First-principles data

Compound, Case, Functional, Remark, Final-state (screening) part of the O 1s shift (relative to the substrate's own line) [eV]
"(0001) face of wurtzite-structure ZnO after hydroxylation, carrying 5.6 OH bridges per nm²", "surface O atom (bonded to 2 H and Zn; donating an H bond to O; 0.6 Å above the adsorbate-free surface's top heavy atom) beside intact adsorbed CO2, surface coverage 0.92 nm⁻²", r²SCAN ΔSCF on r²SCAN+rVV10 geometries, the slab has an unscreened polarization field; a bond of the surface opens, 1.98